Computed values

Formula & Case & Functional & Remark & Result \\
\hline
amorphous mixed oxide of indium, gallium and zinc in the atomic proportions 1:4:1 & Ga atom (bonded to 4 O; 3.93 Å from the defect) at an O vacancy (charge +2; the missing O was bonded to 2 Ga and 1 Zn; nearest metals Ga at 1.9 Å, Zn at 2.1 Å, Ga at 2.6 Å, Ga at 3.4 Å and Ga at 3.4 Å) & HSE06 on r2SCAN geometries & such values missed their lab check; a learned potential made the glass; includes a lasting rearrangement of the glass & ⁷¹Ga quadrupole coupling C_Q (eQV_zz/h) 18.6 MHz \\
clean (10$\bar{1}$0) face of ZnO in the wurtzite structure & etch step SF4(g) → F (on 2 Zn) + SF3 (on 1 O) (SF4 breaking its S-F bond), 1.34 nm² cell & rev-vdW-DF2//r2SCAN+rVV10 & not checked against measurements & energy of reaction (infinitely separated reactants to product) -1.23 eV \\